{"formula": "HfTi3O8", "sg": "Immm", "xc": "MACE-MPA-0+D3(BJ) (machine-learned potential)", "formation energy [eV per atom]": -3.34}